[r²SCAN+rVV10] tetragonal Al2SnTe (I-42d, #122): static dielectric constant for point-charge screening = 13.4
[r2SCAN] tetragonal Ga3AlP4 (I-42m, #121): static dielectric constant for point-charge screening = 10.9
[r2SCAN] triclinic CaSi7P10 (P1, #1): static dielectric constant for point-charge screening = 16.4
[r²SCAN+rVV10] chalcopyrite ZnSiAs2 (I-42d, #122): static dielectric constant for point-charge screening = 12.5
[r²SCAN+rVV10] Zn3BeTe4 (I-42m): static dielectric constant for point-charge screening = 9.9
[r²SCAN+rVV10] orthorhombic CsZnScS3 (Cmcm, #63): static dielectric constant for point-charge screening = 11.7
[r²SCAN+rVV10] monoclinic GaAl2P3 (Cc, #9): static dielectric constant for point-charge screening = 10.1
[r2SCAN] monoclinic SrCa5O6 (C2/m, #12): static dielectric constant for point-charge screening = 15.3
[r2SCAN] TiSi2O6 (C2): static dielectric constant for point-charge screening = 5.4